DFT results

Calculations on ordered CsI2.5Cl0.5 (R-3m) with HSE06 hybrid DFT yield an electron effective mass m* of 1.92 m_0.